Computed values

ωB97X-D3(BJ) predicts that the gas-phase protolysis Co(EtCp)2 + HCOOH → Co(EtCp)(HCOO) + EtCpH (EtCpH: 1-ethylcyclopentadiene) has a Co–C interatomic distance for the bond that reacts in the first reactant of 2.08 angstrom, a first-reactant Mayer bond order for the Co–C bond that undergoes reaction of 2.16, a q(Co) (Hirshfeld, reactant 1) of 0.11 e, a R_H–O (reacting bond in reactant 2) of 0.97 angstrom and a MBO(H–O) for the reacting bond in the second reactant of 0.95.